Computed values

Compound & System & Method & Result \\
\hline
intermediate of ClO⁻-mediated oxidation of the Si–Si bond of SiH$_{2}$F–SiH$_{3}$, a cluster model of silicon, in water & 3 further explicit waters, etchant at 1 mol/L, multistep oxidation; at this point: adduct & ωB97M-V/SMD//B3LYP-D4 & Si-Si Wiberg bond order (bond to the leaving group) 0.92; intrinsic atomic orbital charge on the central Si 0.90 e; intrinsic atomic orbital charge on the leaving Si 0.32 e; Si-O Wiberg bond order (new bond) 0.44 \\
the first intermediate in the aqueous oxidation of the Si-Si bond of SiF3-SiF3 (a cluster model of silicon) by peracetic acid & 3 further explicit waters, etchant at 1 mol/L, multistep oxidation; at this point: with the bond whole & ωB97M-V/SMD//B3LYP-D4 & Si-Si Wiberg bond order (bond to the leaving group) 0.81; intrinsic atomic orbital charge on the central Si 1.57 e; intrinsic atomic orbital charge on the leaving Si 1.63 e \\
the intermediate in the aqueous oxidation of the Si-Si bond of SiH(OH)2-SiH3 (a cluster model of silicon) by H2O2 with HCl & 3 further explicit waters, etchant at 1 mol/L, its parts already together, multistep oxidation; at this point: adduct & ωB97M-V/SMD//B3LYP-D4 & Si-Si Wiberg bond order (bond to the leaving group) 0.91; intrinsic atomic orbital charge on the central Si 1.20 e; intrinsic atomic orbital charge on the leaving Si 0.33 e \\
the first intermediate in the aqueous cleavage of the Si-Si bond of Si(OH)F-Si on an edge of a ten-atom cage cut from silicon and capped with H, as on a (100) face (a cluster model of silicon) by OH⁻ with N(CH3)4⁺ & 3 further explicit waters, etchant at 1 mol/L, its parts already together, associative path; at this point: adduct & ωB97M-V/SMD//B3LYP-D4 & Si-Si Wiberg bond order (bond to the leaving group) 0.88; intrinsic atomic orbital charge on the central Si 1.18 e; intrinsic atomic orbital charge on the leaving Si -0.03 e \\
INT2 for cleavage of the Si-Si bond of the silicon model cluster SiF$_{3}$-SiH(SiH$_{3}$)$_{2}$ by F⁻ in aqueous solution & 3 further explicit waters, etchant at 1 mol/L, associative path; at this point: adduct & ωB97M-V/SMD//B3LYP-D4 & Si-Si Wiberg bond order (bond to the leaving group) 0.78; intrinsic atomic orbital charge on the central Si 1.72 e; intrinsic atomic orbital charge on the leaving Si -0.12 e; Si-O Wiberg bond order (new bond) 0.34 \\
first transition state in the aqueous oxidation of the Si-Si bond of SiF3-Si(SiH3)2GeH3 (a cluster model of SiGe) by peracetic acid & 3 further explicit waters, etchant at 1 mol/L, multistep oxidation; at this point: Si-O forms and H transfer & ωB97M-V/SMD//B3LYP-D4 & Si-Si Wiberg bond order (bond to the leaving group) 0.90; intrinsic atomic orbital charge on the central Si 1.67 e; intrinsic atomic orbital charge on the leaving Si -0.23 e; Si-O Wiberg bond order (forming bond) 0.28 \\
the third transition state in the aqueous oxidation of the Si-Si bond of SiF3-SiH2F (a cluster model of silicon) by HO2⁻ & 3 further explicit waters, etchant at 1 mol/L, multistep oxidation; at this point: Si-O forms, Si-Si breaks, O-O breaks and H transfer & ωB97M-V/SMD//B3LYP-D4 & Si-Si Wiberg bond order (bond to the leaving group) 0.56; intrinsic atomic orbital charge on the central Si 1.51 e; intrinsic atomic orbital charge on the leaving Si 1.13 e; Si-O Wiberg bond order (forming bond) 0.27 \\
the second transition state in the aqueous cleavage of the Si-Si bond of SiF3-SiH(SiH3)2 (a cluster model of silicon) by OH⁻ & 3 further explicit waters, etchant at 1 mol/L, associative path; at this point: Si-Si breaks & ωB97M-V/SMD//B3LYP-D4 & Si-Si Wiberg bond order (bond to the leaving group) 0.19; intrinsic atomic orbital charge on the central Si 2.03 e; intrinsic atomic orbital charge on the leaving Si -0.42 e \\
first transition state in the aqueous oxidation of the Si-Si bond of SiF2-Si on an edge of a ten-atom cage cut from silicon and capped with H, as on a (100) face (a cluster model of silicon) by H2O2 with F⁻ & 3 further explicit waters, etchant at 1 mol/L, its parts already together, multistep oxidation; at this point: Si-F forms & ωB97M-V/SMD//B3LYP-D4 & Si-Si Wiberg bond order (bond to the leaving group) 0.93; intrinsic atomic orbital charge on the central Si 1.19 e; intrinsic atomic orbital charge on the leaving Si -0.01 e; Si-F Wiberg bond order (forming bond) 0.15 \\
second transition state in the aqueous cleavage of the Si-Si bond of SiF3-SiH2CH3 (a cluster model of carbon-doped silicon) by F⁻ & 3 further explicit waters, etchant at 1 mol/L, associative path; at this point: Si-O forms & ωB97M-V/SMD//B3LYP-D4 & Si-Si Wiberg bond order (bond to the leaving group) 0.87; intrinsic atomic orbital charge on the central Si 1.66 e; intrinsic atomic orbital charge on the leaving Si 0.50 e; Si-O Wiberg bond order (forming bond) 0.15 \\
first transition state in the aqueous cleavage of the Si-Si bond of Si(NH2)3-SiH3 (a cluster model of silicon-rich nitride) by F⁻ & 3 further explicit waters, etchant at 1 mol/L, associative path; at this point: Si-F forms & ωB97M-V/SMD//B3LYP-D4 & Si-Si Wiberg bond order (bond to the leaving group) 0.90; intrinsic atomic orbital charge on the central Si 1.39 e; intrinsic atomic orbital charge on the leaving Si 0.31 e; Si-F Wiberg bond order (forming bond) 0.15 \\
the second transition state in the aqueous oxidation of the Si-Si bond of SiF3-Si(SiH3)(GeH3)2 (a cluster model of SiGe) by HO2⁻ & 3 further explicit waters, etchant at 1 mol/L, multistep oxidation; at this point: Si-O forms, Si-Si breaks, O-O breaks and H transfer & ωB97M-V/SMD//B3LYP-D4 & Si-Si Wiberg bond order (bond to the leaving group) 0.57; intrinsic atomic orbital charge on the central Si 1.81 e; intrinsic atomic orbital charge on the leaving Si -0.13 e \\